Calculated properties

With DFT-HSE06, we obtain for F on O's site next to Hf on Al's site in alpha-Al2O3 in R-3c (in its lowest form at each charge) (remark: the supercell may bias an open shell's anisotropy; not checked against measurements) a min eig(Pij), elastic dipole tensor, q = -1, EF − E_VBM = 0 (positive for expansion) of 14.1 eV, a median eigenvalue of Pij for q = -1 and EF = Ev (positive = lattice expansion) of 25.5 eV and a P_max(q = -1, EF = E_VBM), largest eigenvalue of the elastic dipole tensor (positive = expansion) of 34.9 eV.
Calculations on the (S_O–Y_Hf) defect complex in monoclinic hafnium oxide (global-minimum configuration found for each charge state) with DFT-r2SCAN (remark: not checked against measurements) yield a min eig(Pij), elastic dipole tensor, q = +1, EF − E_VBM = 0 (positive for expansion) of 15.4 eV, a median eigenvalue of Pij for q = +1 and EF = Ev (positive = lattice expansion) of 21.5 eV and a P_max(q = +1, EF = E_VBM), largest eigenvalue of the elastic dipole tensor (positive = expansion) of 28.4 eV.
Calculations on the (S_O–Sn_Si) defect complex in alpha-quartz silica (global-minimum configuration found for each charge state) with DFT-r2SCAN (remark: the supercell may bias an open shell's anisotropy; not checked against measurements) yield a min eig(Pij), elastic dipole tensor, q = -1, EF − E_VBM = 0 (positive for expansion) of 6.4 eV, a median eigenvalue of Pij for q = -1 and EF = Ev (positive = lattice expansion) of 13.1 eV and a P_max(q = -1, EF = E_VBM), largest eigenvalue of the elastic dipole tensor (positive = expansion) of 16.0 eV.
With DFT-HSE06, we obtain for Ca on Ga's site next to interstitial Ga in wurtzite GaN in P63mc (in its lowest form at each charge) (remark: not checked against measurements) a lowest principal elastic dipole moment at charge 0 (positive sign: defect expands the lattice) of 26.1 eV, a median of the three elastic dipole tensor eigenvalues for the defect with charge 0 (positive when the crystal tends to expand) of 35.4 eV and a highest principal component of the elastic dipole tensor, P_max (charge state 0, positive for expansion of the host) of 49.3 eV.